First-principles data

[HSE06 hybrid DFT] HfTaWMo [Cmm2]: theoretical band-gap energy = 0.0 eV
[DFT-LDA] TaWV2C4 [P2/m]: theoretical band-gap energy = 0.0 eV